First-principles data

We ran PBE on hexagonal CaMgIn (No. 189) and found that its mass per unit volume is 3.57 g/cm³, its E_compound − E_competing phases is -14 meV per atom, its E_coh per atom is 2.24 eV/atom and its DOS(E_F) is 0.61 per eV per atom.
We ran HSE06 on hexagonal LiEuF₃ (No. 176) and found that its calculated electronic band gap is 4.14 eV.